{"formula": "Ag1 S18 V9 Y2", "sg": "C2/m", "xc": "r2SCAN meta-GGA", "remark": "the magnetic order is undecided", "magnetic moment [μB per atom]": 0.4}
{"formula": "3R-AgAlO2", "xc": "r2SCAN meta-GGA", "magnetic moment [μB per atom]": 0.0}
{"formula": "Al1 Ga1 Ti1 V5", "sg": "Cmmm", "xc": "r2SCAN meta-GGA", "magnetic moment [μB per atom]": 0.0}
{"formula": "Ni2 O3", "sg": "R-3c", "xc": "r2SCAN meta-GGA", "magnetic moment [μB per atom]": 0.4}